CrO4Pd (Cmmm, No. 65), spins 120° spiral; AM05; D(E) averaged from about 0.4 eV below to about 0.4 eV above EF: 0.451 states/eV per atom; largest single-site spin moment (m_max): 1.177 Bohr magnetons